vacancy-ordered double perovskite Cs$_2$SnCl$_6$; r2SCAN+rVV10; specific heat at constant volume at 298 K 0.357 kJ/(kg K)
In$_2$Cr$_3$F$_8$ in No. 2; r2SCAN+U+rVV10; specific heat at constant volume at 298 K 0.527 kJ/(kg K)
Na$_2$CoGeO$_4$ in No. 31; r2SCAN+U; specific heat at constant volume at 298 K 0.646 kJ/(kg K)
CaFeSn2O6 in P42/nmc; r2SCAN+U; specific heat at constant volume at 298 K 0.455 kJ/(kg K)
LiAlB$_2$O$_5$ in No. 15; DFT (r2SCAN); specific heat at constant volume at 298 K 0.955 kJ/(kg K)
CdAl$_4$Sb$_4$S in No. 160; r2SCAN+rVV10; specific heat at constant volume at 298 K 0.307 kJ/(kg K)
ilmenite-type MgGeO$_3$; DFT (r2SCAN); specific heat at constant volume at 298 K 0.603 kJ/(kg K)
La$_2$Se$_3$ in No. 11; r2SCAN+rVV10; specific heat at constant volume at 298 K 0.235 kJ/(kg K)